DFT-LDA run on hexagonal W3VS8 [P-6m2], biaxially strained by -1.5% in the (0001) plane (remark: doubtful: the run may have ended in a false, metastable or unconverged electronic or spin state) finished: spin polarization near EF = -1.95 %, largest local magnetic moment (spin contribution) = 0.101 μ_B